First-principles data

DFT (r2SCAN) predicts that Zr2Ni6Zn in C2/m has an elastic constant (C11) of 305 GPa, an elastic constant (C12) of 130 GPa, an elastic constant (C13) of 116 GPa, an elastic constant (C22) of 304 GPa, an elastic constant (C23) of 117 GPa and an elastic constant (C33) of 316 GPa. DFT (r2SCAN) predicts that Co5Ir3 in Cmmm has an elastic constant (C44) of 157 GPa, an elastic constant (C55) of 150 GPa and an elastic constant (C66) of 147 GPa. r²SCAN+rVV10 predicts that BaAu2SnSe3S in P1 has an elastic constant (C24) of -6.9 GPa, an elastic constant (C25) of 0.7 GPa, an elastic constant (C26) of -3.6 GPa, an elastic constant (C34) of -3.9 GPa, an elastic constant (C35) of 5.8 GPa and an elastic constant (C36) of 2.2 GPa. DFT (r2SCAN) gives Ca5Sn2P6 in Pbam an elastic constant (C11) of 80.5 GPa, an elastic constant (C12) of 57.1 GPa, an elastic constant (C13) of 27.5 GPa, an elastic constant (C22) of 71.2 GPa, an elastic constant (C23) of 25.9 GPa and an elastic constant (C33) of 121 GPa.